Computed values

Task: estimate the CCSD(T) with measured sublimation enthalpies and rev-vdW-DF2's formation energy of the solid result for the reaction Ru(dmbd)(CO)3(g) + Al(C2H5)3(g) → RuAl(s) + dmbd(g) + 3 C2H4(g) + 3 CO(g) + 3/2 H2(g) (dmbd: 2,3-dimethylbutadiene).
Answer: ΔH(298 K) of reaction 2.89 eV

Task: estimate the r²SCAN ΔSCF on r²SCAN+rVV10 geometries result for a C atom (in CH3; bonded to 3 H, and to Ti of the surface) of the adsorbed product of the step AlMe2Cl → AlMeCl* + Me* on clean TiN(100) (adsorbed at an areal density of 0.86/nm²) (remark: not checked against measurements; the program warned about the relaxation's electronic state; the product may have lower forms).
Answer: C 1s CLS (reference: C bonded to 3 H and Al in AlMe2Cl gas, WF of the adsorbate-free surface added) -4.27 eV, initial-state part of the C 1s shift (relative to C bonded to 3 H and Al in gaseous AlMe2Cl, after adding the adsorbate-free surface's work function) -1.72 eV and final-state (screening) part of the C 1s shift (relative to C bonded to 3 H and Al in gaseous AlMe2Cl, after adding the adsorbate-free surface's work function) -2.55 eV